formula  symmetry  case  method  remark  result
amorphous Al2O3 on amorphous SiO2  -  O atom (bonded to 2 Si at 1.59 to 1.62 Å with an angle of 143°; 3.4 Å from the defect's centre; 1.0 Å into the amorphous SiO2 from the interface) at interstitial H (charge +1; 2.3 Å into the amorphous SiO2 from the interface) in a stack  r2SCAN ΔSCF on HSE06 geometries  atoms' shifts narrowly missed their lab check; one small model of the interface; includes a wider rearrangement of the stack; includes this model's interface dipole  O 1s core-electron binding energy shift (ΔCEBE), zeroed at the interior average of the amorphous Al₂O₃ film without the defect 1.03 eV
hydroxylated α-cristobalite SiO₂(101) (single silanols, 4.9 OH/nm²)  -  band of the O-H stretch of hydrogen-bonded OH bonded to Si (one mode per cell) at the reacting site after the step O-HfCl3* + H2O2 → O-HfCl2(OOH)* + HCl (earlier: HfCl4 binds at O-H and loses Cl as HCl), simulation cell of 1.6 nm²  HSE06-D3(BJ)  not checked against measurements; the product may have lower forms  IR intensity per cell from the dynamic dipole normal to the surface 130 km/mol
the reaction CH3CH* → CH2CH* + H* on Al-terminated D023-ZrAl3(110)  -  -  optB88-vdW//rev-vdW-DF2  the same calculation in rev-vdW-DF2 missed its lab check  activation barrier relative to the adsorbed reactant 1.30 eV
reactant complex of the gas-phase oxidative addition Cu(acac) + CH3CH2I → Cu(C2H5)(acac)I  -  singlet; acac: acetylacetonate  ωB97M-V//ωB97X-D3(BJ)  not checked against measurements  ΔH_298 with respect to the isolated reactants -87.4 kJ mol⁻¹
pristine 4H-SiC(112̄0) slab after HF adsorption at 7.5 per nm²  -  removal of one surface atom as CF4(g), cell area 1.07 nm²  HSE06//r2SCAN+rVV10  not checked against measurements; an upper bound  removal energy of the most easily removed site found, with surface species providing any ligands 13.26 eV
Ti  P63/mmc  dissolved Ni  RPBE on r2SCAN geometries  the same calculation in r2SCAN missed its lab check  equilibrium activation enthalpy of interstitial diffusion, with its most stable site as the zero of energy 1.40 eV
fluorinated monoclinic HfO2(-111), with 18.3 F per nm²  -  ligand transfer F* + AlCl(CH3)2 → Cl* + AlF(CH3)2, which hands Cl to a top Hf atom (originally bonded to 5 F and 3 O; already with 1 Cl in place of as many F), 1.31 nm² cell  r2SCAN+rVV10  not checked against measurements; the starting surface has a lower form; the surface is metastable, as it has a lower form  E(most strongly bound state found) − E(separated reactants) -1.92 eV
cubic diamond (C)  -  (Al_C + Mg_C) complex, charge 0, spin 1/2, about Cs symmetry, nucleus: Al with 6 C at 1.88 to 2.26 Å and 1 Mg at 2.16 Å, part of the defect, 1.93 Å from the atom with the most spin  DD-PBE0 on HSE06 geometries  -  ²⁷Al quadrupolar coupling constant -8.07 MHz; atomic spin population (Voronoi partitioning) 0.036 electrons
an O vacancy with added Cl near the interface of amorphous HfO2 on monolayer WSe2  -  2.0 Å into the amorphous HfO2 from interface 1  HSE06+D3(BJ)  one site in one model; the defect moves or rebonds away from this site; includes a wider rearrangement of the stack; a lower structure may be missing; not checked against measurements  binding energy (positive if bound) relative to a free Cl atom, Fermi level at the VBM of monolayer WSe₂ 3.73 eV; Cl binding energy vs. the free atom, positive when bound, EF at the 1L-WSe₂ mid-gap 4.60 eV; binding energy (positive if bound) relative to a free Cl atom, Fermi level at the CBM of monolayer WSe₂ 5.47 eV
gas-phase reaction NbF5(PH3) → NbF5 + PH3  -  -  a collision-limit estimate on ωB97M-V//PBE0-D3(BJ)  not checked against measurements  maximum possible log10 k∞ at 200 °C, k∞ in s⁻¹ 11.7; maximum possible log10 k∞ at 300 °C, k∞ in s⁻¹ 12.6
substrate-free ZrO₂ film 6 cation layers thick, cut parallel to the (111) plane of the monoclinic P21/c crystal  -  no surface passivation, Al incorporated on Zr sites of the second cation layer from the top, 2 per 49 Å² cell along with 1 oxygen vacancy  r2SCAN+rVV10  not checked against measurements  site-averaged aluminum effective coordination number 4.55; ⟨d_bond⟩ of Al 1.840 angstrom; mean net atomic charge of Al from Bader analysis 2.50 e; nearest-neighbor Al–Al distance 3.19 angstrom; shortest Al–vacancy distance d(Al–V_O) 2.70 angstrom; bond-vector change averaged over bonds far from the dopants 0.01 angstrom
outward hopping of B atoms at the Ti₅Si₃(0001) surface with Si/Ti termination  -  B coverage 2.1 nm⁻², lowest-energy subsurface site (depth ≤ 2.15 Å) → lowest-energy adsorption site  BEEF-vdW + harmonic transition-state theory on rescaled rev-vdW-DF2 geometries and vibrations  not checked against measurements  lg(k/s⁻¹) at 200 °C -12.7; lg(k/s⁻¹) at 300 °C -8.2; lg(k/s⁻¹) at 400 °C -5.0
Cl at an interstitial site in amorphous InGaZnO₄ formed by cooling at 270 K/ps  -  -  HSE06 (relaxed in HSE06)  a learned potential made the glass; not checked against measurements; a lower hop is often missed; one hop doesn't show how mobile it is  site-to-site standard deviation of the lowest single-hop migration barrier of Cl in charge state -1 0.51 eV
Rh(111) with no preadsorbed species  -  band of the C-C stretch of CH3 bonded to C (2 modes per cell) at the reacting site after the step ZnEt2 → ZnEt* + Et*, simulation cell of 1.0 nm²  rev-vdW-DF2  such values missed their lab check in r2SCAN+rVV10; the product may have lower forms  intensity-weighted ⟨ν̃_harm⟩ 988 1/cm
atomic N adsorbed on AlN(10-10), with one NH2 on each top Al and one H on each top N  -  coverage 1.08 per nm², reacted: N2H2 (with NH2 from the surface, on Al)  ωB97M-V//r2SCAN+rVV10  not checked against measurements; other products may be lower  energy change on reactive adsorption of the gas-phase molecule (negative if exothermic) -2.37 eV
beta-Ga2O3  C2/m  P on O's site, on the O site with 3 Ga neighbours at a mean 1.91 Å, net spin 0 μB at charge +3 and 1 μB at charge +2, in a metastable form at charge +3  HISS  it has rearranged away from the named sites; one charge is never the lowest (negative U); one vibration describes it poorly; from an extrapolated curve; such values missed their lab check  Huang–Rhys factor in charge state +2, starting from the geometry of charge state +3 58